Computed values

PET-OMAD-S (machine-learned potential) run on W2IrRu (Cmmm) finished: shear modulus (VRH average) = 148.8 GPa, modulus of elasticity (Hill average) = 386.6 GPa, Voigt-Reuss-Hill Poisson ratio ν_VRH = 0.299, longitudinal acoustic velocity (polycrystalline average) = 5.263 km s⁻¹, transverse acoustic velocity v_T in polycrystalline form = 2.817 km s⁻¹, Debye temperature from elastic constants = 382.9 K
SevenNet-l3i5 (machine-learned potential) run on orthorhombic Cd1 O5 Sn2 (Cmcm, #63) finished: shear modulus (VRH average) = 40.59 GPa, modulus of elasticity (Hill average) = 110.3 GPa, Voigt-Reuss-Hill Poisson ratio ν_VRH = 0.359, longitudinal acoustic velocity (polycrystalline average) = 5.519 km s⁻¹, transverse acoustic velocity v_T in polycrystalline form = 2.588 km s⁻¹, Debye temperature from elastic constants = 353.9 K
SevenNet-l3i5 (machine-learned potential) run on TiCu3Al4 (P4/mmm) (remark: doubtful: it relaxed to a cell whose proportions differ from the given one's by over 8%) finished: shear modulus (VRH average) = 33.17 GPa, modulus of elasticity (Hill average) = 90.59 GPa, C11 = 144.3 GPa, C12 = 87.80 GPa, C13 = 97.00 GPa, C33 = 162.6 GPa
MACE-MPA-0 (machine-learned potential) run on hexagonal Cl2 I1 Na1 (P6_3/mmc, #194) finished: shear modulus (VRH average) = 3.87 GPa, modulus of elasticity (Hill average) = 10.50 GPa, C11 = 11.91 GPa, C12 = 3.85 GPa, C13 = 11.37 GPa, C33 = 71.26 GPa